crystal, space group, case, theory, result, experiment
LaCuOSe, "P4/nmm, no. 129", "(100) facet, 4.0 Å film", LAK, calculated Eg (direct) 1.290 eV, bulk LaCuOSe (P4/nmm): band gap = 2.8 eV (direct)
rock-salt AgCl, Fm-3m, "(001) surface, 8.2 Å film", DFT (PBEsol), EA 4.42 eV, AgCl (Fm-3m): electron affinity = 3 eV
Hf2Ta3C5, "C2/m, no. 12", "Vac_C^0 (site 1 of 3), 30-atom cell", DFT (PBE), mean outward NN displacement Δr around the defect 0.096 Å; maximum atomic displacement in the host lattice 0.133 Å, -
In5GaSbPAs4, "Pm, no. 6", -, MACE-MPA-0 (machine-learned potential), average volume per atom 29.2 Å3/atom, -